AlN, +2% biaxial strain in the (0001) plane by PBEsol on HSE06 bands + SOC => isotropic average of the electron mobility at T = 300 K 698.1 cm² V⁻¹ s⁻¹, average electron mobility in the strained plane at 300 K 840.9 cm² V⁻¹ s⁻¹, cross-plane electron mobility (normal to the strained plane, 300 K) 412.4 cm² V⁻¹ s⁻¹, one-third of the trace of the hole mobility tensor at 300 K 82.01 cm² V⁻¹ s⁻¹, in-plane averaged hole mobility μ_h (strained plane, T = 300 K) 40.43 cm² V⁻¹ s⁻¹, out-of-plane hole mobility at 300 K (normal to the strain plane) 165.2 cm² V⁻¹ s⁻¹ [lab value: unstrained AlN (P63mc): electron mobility 426 cm²/(V s); unstrained AlN (wurtzite, P63mc): hole mobility 14 cm²/(V s) (highest value)]
ScGaN2 [P3m1], +3% biaxial strain in the (0001) plane by PBEsol on HSE06 bands + SOC => isotropic average of the electron mobility at T = 300 K 498.5 cm² V⁻¹ s⁻¹, average electron mobility in the strained plane at 300 K 626.3 cm² V⁻¹ s⁻¹, cross-plane electron mobility (normal to the strained plane, 300 K) 242.9 cm² V⁻¹ s⁻¹, one-third of the trace of the hole mobility tensor at 300 K 20.27 cm² V⁻¹ s⁻¹, in-plane averaged hole mobility μ_h (strained plane, T = 300 K) 11.19 cm² V⁻¹ s⁻¹, out-of-plane hole mobility at 300 K (normal to the strain plane) 38.42 cm² V⁻¹ s⁻¹
GeSiC2 [P-4m2], -0.5% uniaxial strain along [001] by PBEsol on HSE06 bands + SOC (remark: doubtful) => isotropic average of the electron mobility at T = 300 K 1355 cm² V⁻¹ s⁻¹, μ_e along the stress axis at 300 K 2018 cm² V⁻¹ s⁻¹, mean electron mobility transverse to the applied stress at 300 K 1024 cm² V⁻¹ s⁻¹, one-third of the trace of the hole mobility tensor at 300 K 362.4 cm² V⁻¹ s⁻¹, 300 K mobility of holes in the loading direction 353.8 cm² V⁻¹ s⁻¹, mean transverse hole mobility μ_h (⊥ loading axis, T = 300 K) 366.7 cm² V⁻¹ s⁻¹
AlBN2 [P3m1], +1.2% biaxial strain in the (10-10) plane by PBEsol on HSE06 bands + SOC => isotropic average of the electron mobility at T = 300 K 116.3 cm² V⁻¹ s⁻¹, average electron mobility in the strained plane at 300 K 132.0 cm² V⁻¹ s⁻¹, cross-plane electron mobility (normal to the strained plane, 300 K) 84.85 cm² V⁻¹ s⁻¹
rock-salt CaSe [Fm-3m] by PBEsol on HSE06 bands + SOC => isotropic average of the electron mobility at T = 300 K 75.57 cm² V⁻¹ s⁻¹, average electron mobility in the strained plane at 300 K 75.57 cm² V⁻¹ s⁻¹, cross-plane electron mobility (normal to the strained plane, 300 K) 75.57 cm² V⁻¹ s⁻¹, one-third of the trace of the hole mobility tensor at 300 K 45.26 cm² V⁻¹ s⁻¹, in-plane averaged hole mobility μ_h (strained plane, T = 300 K) 45.26 cm² V⁻¹ s⁻¹, out-of-plane hole mobility at 300 K (normal to the strain plane) 45.26 cm² V⁻¹ s⁻¹
MgZnO2 [P3m1] by PBEsol on HSE06 bands + SOC => isotropic average of the electron mobility at T = 300 K 182.6 cm² V⁻¹ s⁻¹, μ_e,ab (300 K) 205.4 cm² V⁻¹ s⁻¹, c-axis electron mobility at 300 K 136.8 cm² V⁻¹ s⁻¹, average electron mobility in the strained plane at 300 K 205.4 cm² V⁻¹ s⁻¹, cross-plane electron mobility (normal to the strained plane, 300 K) 136.8 cm² V⁻¹ s⁻¹
zincblende SiGe [F-43m], -0.5% biaxial strain in the (001) plane by PBEsol on HSE06 bands + SOC => isotropic average of the electron mobility at T = 300 K 1074 cm² V⁻¹ s⁻¹, average electron mobility in the strained plane at 300 K 863.3 cm² V⁻¹ s⁻¹, cross-plane electron mobility (normal to the strained plane, 300 K) 1496 cm² V⁻¹ s⁻¹, one-third of the trace of the hole mobility tensor at 300 K 1888 cm² V⁻¹ s⁻¹, in-plane averaged hole mobility μ_h (strained plane, T = 300 K) 2000 cm² V⁻¹ s⁻¹, out-of-plane hole mobility at 300 K (normal to the strain plane) 1663 cm² V⁻¹ s⁻¹
AlAs by PBEsol on HSE06 bands + SOC => isotropic average of the electron mobility at T = 300 K 459.9 cm² V⁻¹ s⁻¹, one-third of the trace of the hole mobility tensor at 300 K 188.4 cm² V⁻¹ s⁻¹ [lab value: electron mobility 180 cm²/(V s) (cubic, 300 K), hole mobility 100 cm²/(V s) (zincblende)]